PaRu3H (Pm-3m) by r²SCAN -> color coordinate L* 79, colour parameter a* 0.00, b* (CIELAB color) 10, C* value in CIELAB color space 10
CsGd2Ag3Se5 (Cmcm, no. 63) by HSE06 -> computed Eg 2.1 eV
SrNi4In2 (I4/mcm, no. 140) by r²SCAN (remark: metallic, and in good metals electrons carry most of the heat) -> bulk/shear modulus ratio 2.53, longitudinal wave velocity 4.20 km s⁻¹, transverse acoustic velocity 2.14 km s⁻¹, average sound velocity 2.40 km s⁻¹, Debye temperature 275 K, theoretical minimum κL 0.70 W m⁻¹ K⁻¹
silver selenide (P4/nmm, no. 129) by r²SCAN+rVV10 -> effective mass of conduction electrons within the a–b plane 0.15 m0, electron m* (∥ c) 0.89 m0; vs lab value: Ag2Se (P212121): electron mass = 0.19 m_e (in equilibrium with silver)
La2Zn2In (Cmmm, no. 65) by r²SCAN -> Fermi-level density of states 0.89 per eV per atom
SrMgSb2 (P4/nmm, no. 129), Sb-121 Moessbauer spectrometry by r²SCAN+rVV10 -> average isomer shift relative to InSb -0.11 mm/s
Y2CoF8 (C2/m) by r²SCAN+U -> modulus of elasticity in shear 37.4 GPa, Young's modulus E 98.4 GPa, Poisson ratio 0.32, ρ_calc 4.45 g/cm³, bulk modulus 85.7 GPa, universal elastic anisotropy index 4.1
C8H9ClN4O (P-1, no. 2) by r²SCAN + SOC -> SOC-induced valence-band spin splitting 0.00 meV, linear-in-k valence-band spin-splitting parameter 0.00 eV Å, conduction-band spin splitting Δc 0.00 meV, k-linear conduction-band spin-splitting coefficient 0.00 eV Å
Nd2Ni2In (P4/mbm) by r²SCAN -> ωp 3.57 eV, r.m.s. Fermi speed 4.07 ×10⁵ m/s, product of resistivity and mean free path 16.7 ×10⁻¹⁶ Ω m², min. plasma freq. 3.21 eV, largest principal value of ωp 4.19 eV, ρ0λ along the best axis 13.2 ×10⁻¹⁶ Ω m²
BaNd2PdO5 (P4/mbm, no. 127) by r²SCAN -> C11 205 GPa, C12 106 GPa, C13 83.6 GPa, C33 255 GPa, C44 51.3 GPa, C66 76.1 GPa
LiPaVO5 (C2/c, no. 15) by r²SCAN -> nearest-neighbour V–O distance 1.77 Å, nearest-neighbour Li–O distance 1.95 Å, nearest-neighbour Pa–O distance 2.16 Å
Zn8Al (I4/mmm, no. 139) by r²SCAN -> Zn 3d orbital occupancy per atom 10, occupied Zn 3d band centre relative to EF -7.86 eV, Al 3p orbital occupancy per atom 3.1, occupied Al 3p band centre relative to EF -4.36 eV